Computed values

1. 3C-SiC (F-43m) with P on 6.25% of the C sites (3.0×10²¹ cm⁻³), periodic array of neutral dopants, at the undoped r2SCAN lattice, no spin-orbit coupling: TASK on r²SCAN geometries (remark: the same calculation in HSE06 missed its lab check; the Fermi level is uncertain) Fermi level position with respect to the valence band edge (EF − Ev) 2.645 eV
2. SiGe (space group F-43m) doped with 3.7×10²⁰ cm⁻³ Bi occupying 1.56% of the Si sublattice, ordered alloy, neutral dopants in a periodic supercell, undoped r2SCAN lattice parameters, without SOC: HSE06 on r²SCAN geometries (remark: this method missed its lab check) Fermi level position with respect to the valence band edge (EF − Ev) 1.190 eV, optical (conductivity) effective mass of electrons 0.340 m_0, unscreened plasma energy ħω_p 1.22 eV
3. R3m InGaZnO4 with 25% of the Ga atoms replaced by Si (3.1×10²¹ cm⁻³), Ga and Zn ordered into separate layers, periodic impurities in the neutral charge state, lattice vectors from r2SCAN before doping, SOC off: HSE06 on r²SCAN geometries (remark: this method missed its lab check; the Fermi level is uncertain) Fermi level position with respect to the valence band edge (EF − Ev) 4.739 eV, blue shift of the absorption edge 1.750 eV
4. β-Ga2O3:W (C2/m, [W] = 9.5×10²⁰ cm⁻³, on 2.5% of Ga sites), neutral impurity under periodic boundary conditions, site surrounded by 6 O, cell held at the undoped r2SCAN lattice, without spin-orbit coupling: LAK on r²SCAN geometries (remark: the same calculation in HSE06 missed its lab check; dopant states pin the Fermi level, so the carrier count is an estimate) Fermi level position with respect to the valence band edge (EF − Ev) 3.477 eV, blue shift of the absorption edge 0.231 eV
5. ZnO (P63mc) with Br on 6.25% of the O sites (2.6×10²¹ cm⁻³), periodic array of neutral dopants, at the undoped r2SCAN lattice, no spin-orbit coupling: r2SCAN (remark: the same calculation in HSE06 missed its lab check; the Fermi level is uncertain) Fermi level position with respect to the valence band edge (EF − Ev) 2.902 eV, blue shift of the absorption edge 1.899 eV
6. β-Ga2O3:Cl (C2/m) with [Cl] = 3.2×10²¹ cm⁻³ (5.56% of the O sites), periodic array of neutral dopants, site beside 3 Ga (1 of them tetrahedral), at the undoped r2SCAN lattice, no spin-orbit coupling: r2SCAN (remark: the same calculation in HSE06 missed its lab check) Fermi level position with respect to the valence band edge (EF − Ev) 4.744 eV, blue shift of the absorption edge 1.794 eV, optical (conductivity) effective mass of electrons 0.633 m_0, unscreened plasma energy ħω_p 2.63 eV
7. heavily Sb-doped Si3Ge (P-4m2) with 6.25% substitution on the Ge sublattice (7.5×10²⁰ cm⁻³), ordered alloy, neutral dopants in a periodic supercell, undoped r2SCAN lattice parameters, without SOC: HSE06 on r²SCAN geometries (remark: this method missed its lab check; the sampled k-points may miss some valleys) Fermi level position with respect to the valence band edge (EF − Ev) 1.271 eV, optical (conductivity) effective mass of electrons 0.428 m_0, unscreened plasma energy ħω_p 1.56 eV
8. InGaZnO4:Hf (R3m) at a doping concentration of 7.7×10²⁰ cm⁻³ (6.25% of Ga replaced), Ga and Zn ordered into separate layers, periodic impurities in the neutral charge state, lattice vectors from r2SCAN before doping, SOC off: TASK on r²SCAN geometries (remark: the same calculation in HSE06 missed its lab check) Fermi level position with respect to the valence band edge (EF − Ev) 3.600 eV, blue shift of the absorption edge 0.931 eV, optical (conductivity) effective mass of electrons 0.406 m_0, unscreened plasma energy ħω_p 1.61 eV